DFT results

O6ReSr2Ti (Fm-3m, No. 225) was studied in PBEsol, where its E_form equals -2.73 eV per atom. AsMn2Na2P (P4mm, No. 99) (AFM, alternating (110) planes) was studied in PBEsol, where its magnetization M equals 0.00 μB per atom. Within r2SCAN+D3(BJ), orthorhombic Se2Si (Ibam, No. 72) (+3% biaxial strain parallel to (100), zero out-of-plane strain) is found to have an effective mass of electrons of 0.75 m₀. Within PET-OMat-S+D3(BJ) (machine-learned potential), BaF4Sn (P4/nmm, No. 129) (under biaxial strain of -2.4% in the (001) plane) is found to have a strain energy per atom of 4.472 meV atom⁻¹ and a direction-averaged in-plane stress σip (positive for tension) of -1.756 GPa. ordered Ga0.5Al0.5N (P3m1, No. 156) was studied in HSE06+D3(BJ), where its theoretical Eg^dir equals 4.066 eV. MoS3SnTe (P3m1, No. 156) was studied in PBE+D3(BJ), where its mass density equals 5.723 g cm⁻³, its avg. NN distance rNN equals 2.609 angstrom, its lattice parameter a equals 3.305 angstrom, its length of lattice vector c equals 13.45 angstrom and its ⟨d⟩ from the Sn site to its 3 NNs equals 2.518 angstrom. Si2GeO6 (C222) (-1% biaxial strain in the (010) plane) was studied in rigid-ion Morse (force field), where its V/N equals 14.8 Å³/atom. CSi7 (P-43m, No. 215) ([110]–[001] shear strain: +1.8%) was studied in PBE, where its theoretical band gap equals 0.00 eV.